Computed values

| Compound | Symmetry | Functional | Result |
|---|---|---|---|
| BaPd2H4 (barium palladium hydride) | I41/a | r²SCAN | calculated band gap 0.0 eV |
| Ca8Rh | Fm-3m | r²SCAN | D_calc 2.00 g/cm³ |
| Fe2Ni2Ir | C2/m | r²SCAN | site-projected magnetic moment of Fe 3.12 Bohr magnetons; site-projected magnetic moment of Ni 0.80 Bohr magnetons; site-projected magnetic moment of Ir 0.74 Bohr magnetons |
| Cu2ZnO4 (copper zinc oxide) | P3m1 | r²SCAN | N(EF) 0.35 per eV per atom |
| Sr2ScIr4Ge3 (strontium scandium iridium germanide) | P-4m2 | r²SCAN | average Bader charge of Sr 1.39 e; average Bader charge of Sc 1.54 e; average Bader charge of Ir -1.19 e; average Bader charge of Ge 0.14 e |
| Na2UHf2Te6 (sodium uranium hafnium telluride) | C2/m | r²SCAN+rVV10 | spontaneous magnetization 0.12 T; P(EF) 5 % |
| Ba4UPu3O12 (barium uranium plutonium oxide) | P-1 | r²SCAN+U | nearest-neighbour U–O distance 2.13 angstrom; nearest-neighbour Pu–O distance 2.17 angstrom; nearest-neighbour Ba–O distance 2.77 angstrom |
| C10H9I3N2 | P-1 | r²SCAN+rVV10 | nearest-neighbour C–H distance 1.08 angstrom; nearest-neighbour H–N distance 1.10 angstrom; nearest-neighbour C–N distance 1.34 angstrom; C–C nearest-neighbor distance 1.38 angstrom; I–I nearest-neighbor distance 2.95 angstrom |
| Zr4AuGa | P4/mcc | r²SCAN | modulus of the gallium nuclear quadrupole coupling e²Qq/h 30.2 MHz; highest NQR transition frequency for Ga 15.1 MHz |
| Pb3Mn2PaO9 (lead manganese protactinium oxide) | P-3m1 | HSE06 | calculated Eg^dir 0.55 eV |
| Rh6Zn5Ga | Cmmm | r²SCAN | ε2 at 3 eV excluding the intraband (Drude) term 12; ε2 at 5 eV excluding the intraband (Drude) term 4.1 |
| Sr2MgSbO6 | R-3 | r²SCAN | nearest-neighbour Sb–O distance 1.97 angstrom; nearest-neighbour Mg–O distance 2.05 angstrom; nearest-neighbour Sr–O distance 2.65 angstrom |